DFT results

compound	symmetry	functional	result
CNCl	Pmmn, #59	r2SCAN+D4	formation energy 0.32 eV/atom
Li2Ni3RhO6	C2/m	r2SCAN+U	volume per atom 9.1 Å^3/atom
MnCu₂	Fd-3m, #227	DFT (PBE)	computed band gap E_g 0.00 eV
KLaMg₄P₄	P2/c, #13	HSE06 hybrid DFT	computed E_g^dir 1.87 eV